formula, system, theory, remark, harmonic vibrational wavenumber ν̃ [1/cm], harmonic vibrational frequency upon H-to-D isotopic substitution [1/cm]
hydroxylated monoclinic HfO2(-111) slab carrying 2.3 bridging and 2.3 terminal OH groups per square nanometer, "band of the bend of OH bonded to three Hf (the higher in wavenumber of 2 such; one mode per cell) at the reacting site after the step O-H* + O-MoO2Cl* → (O)2MoO2* + HCl (earlier: MoO2Cl2 binds at O-H and loses Cl as HCl), A_cell = 1.3 nm²", r2SCAN+rVV10, "such values missed their lab check in r2SCAN+rVV10; other bonds also changed, which the equation doesn't show; the product may have lower forms", 860, 650